formula	space group	case	theory	volume [Å³ per atom]
tetragonal AlPd<sub>4</sub>	No. 87	-	PET-OMat-S (machine-learned potential)	15.0
hexagonal AlGaPd<sub>2</sub>Mg<sub>4</sub>	No. 187	-	PET-MAD-S 1.6 (machine-learned potential)	17.9
CdI2-type nickel dioxide	-	-	LDA	9.0
trigonal Ti<sub>3</sub>Sr<sub>2</sub>BaO<sub>9</sub>	No. 164	(0001) plane strained biaxially by +1.6%	PBEsol	12.3